Computed values

CaIn2O (P4/nmm), no spin by DFT (r2SCAN) → ρ_calc 5.83 g/cm³, cohesive energy of the solid 3.97 eV per atom, total DOS at the Fermi energy 0.225 per eV per atom
MgGa2GeN4 (Pmn21), temperature: 300 by Boltzmann equation in the hybrid HSE06 → average lattice thermal conductivity at 300 K (HSE06) 94.5 W/m-K, min. principal κ_L (300 K, BTE, HSE06) 91.40 W/m-K, κ_ph anisotropy ratio (max/min, 300 K, HSE06-BTE) 1.06, avg. phonon linewidth/frequency (300 K, BTE, HSE06) 0.43 %, ratio of coherences' conductivity κ_C to total lattice thermal conductivity at 300 K (Boltzmann equation, HSE06) 0.17 %
BaNdMgTaO6 (P21) by DFT (r2SCAN) → modulus of elasticity in shear 80 GPa, elastic modulus 202 GPa
CsAu2In3 (P-3m1) by DFT (r2SCAN) → modulus of elasticity in shear 12 GPa, elastic modulus 31 GPa
Ra2ThAu6 (P6/mmm) by DFT (r2SCAN) → logarithmic moment ω_log of the Eliashberg spectral function at the r2SCAN level 6.1 meV, clean-limit London penetration depth (r2SCAN) 61 nm, ξ_0 (clean limit, r2SCAN) 460 nm, spread of SC gap Δ(k) over the FS, r2SCAN 68 %, λ × mean-squared phonon energy 31 meV²
Hf4NH5 (R3m) by DFT (r2SCAN) → modulus of elasticity in shear 58 GPa, elastic modulus 158 GPa
Zr8Ta3SbO26 (C2) by DFT (r2SCAN) → magnetic moment 0.00 μB/atom
GdLu3O6 (R3), temperature: 300 by DFT (r2SCAN) (remark: without scattering by spins) → highest principal lattice thermal conductivity (LTC) at 300 K from an r2SCAN phonon BTE calculation 11.83 W/m-K, Tr(κ_L)/3 of the isotopically pure material at 300 K (BTE, r2SCAN functional) 11.50 W/m-K, lattice thermal conductivity κ_a at 300 K from r2SCAN BTE calculations 11.83 W/m-K, BTE-calculated b-direction phonon thermal conductivity κ_ph at 300 K in r2SCAN 11.83 W/m-K, lattice thermal conductivity κ_L in the c direction at 300 K from the phonon BTE with the r2SCAN functional 10.78 W/m-K